First-principles data

* β-Ga2O3 (space group C2/m), Au on Ga's site, charge 0, on the Ga site with 6 O at 1.94 to 2.07 Å: r²SCAN (remark: such values missed their lab check, which had only other elements) initial-state ΔBE(Ga 2p) w.r.t. perfect crystal (one atom at r = 3.4 Å from defect center, 3rd highest value of 3 site types at this r) -0.27 eV, Ga 2p binding-energy shift from the defect-free crystal in the initial-state approximation (average of 2 atoms 3.4 Å from the defect center, 2nd highest shift of 3 distinct groups at that distance) 0.15 eV, initial-state Ga 2p BE shift vs. pristine bulk (one atom at 3.4 Å from the defect center, highest-valued of 3 distinct environments there) 0.24 eV
* wurtzite GaN (space group P63mc), Ge on Ga's site next to interstitial N, charge 0: r²SCAN (remark: such values missed their lab check, which had only other elements) ΔE$_{B}$(Ga 2p) relative to the perfect crystal (initial state, mean of 2 atoms 2.5 Å from the defect centre) -0.39 eV, initial-state shift in Ga 2p core-electron binding energy (ΔCEBE) from its perfect-crystal value, for a single atom 2.7 Å from the defect center -0.27 eV, initial-state shift in Ga 2p core-electron binding energy (ΔCEBE) from its perfect-crystal value, for a single atom 3.8 Å from the defect center -0.18 eV
* zinc-blende GaAs (space group F-43m), O on As's site next to O on As's site, charge +2: r²SCAN (remark: such values missed their lab check, which had only other elements; one k-point can split like atoms by about 0.3 eV) initial-state shift in Ga 2p core-electron binding energy (ΔCEBE) from its perfect-crystal value, for a single atom 1.2 Å from the defect center 1.35 eV, ΔE$_{B}$(Ga 2p) relative to the perfect crystal (initial state, mean of 4 atoms 2.8 Å from the defect centre) 0.89 eV, ΔE$_{B}$(Ga 2p) relative to the perfect crystal (initial state, mean of 2 atoms 4.9 Å from the defect centre) 0.99 eV
* InGaZnO$_{4}$ (IGZO) (space group P2/m), $\mathrm{Mg_{Zn}}$–$\mathrm{Al_{Zn}}$ complex, net charge +1, row-wise ordering of Ga and Zn atoms: r²SCAN (remark: such values missed their lab check, which had only other elements) initial-state Ga 2p core-level binding-energy shift relative to the perfect crystal (single atom 2.8 Å from the defect center, lower value of the 2 inequivalent sites at that distance) 0.39 eV, initial-state ΔE$_{B}$(Ga 2p) w.r.t. perfect crystal (one atom at r = 2.8 Å from defect center, higher-valued of 2 site types at this r) 0.57 eV, initial-state Zn 2p core-level binding-energy shift relative to the perfect crystal (single atom 3.6 Å from the defect center, lower value of the 2 inequivalent sites at that distance) 0.37 eV, initial-state ΔE$_{B}$(Zn 2p) w.r.t. perfect crystal (one atom at r = 3.6 Å from defect center, higher-valued of 2 site types at this r) 0.48 eV, initial-state ΔBE(Ga 2p) w.r.t. perfect crystal (one atom at r = 4.3 Å from defect center, 3rd highest value of 3 site types at this r) 0.30 eV, gallium 2p initial-state chemical shift in binding energy, referenced to the perfect lattice, for the atom with the 2nd highest value among 3 distinct kinds lying 4.3 Å from the centre of the defect 0.37 eV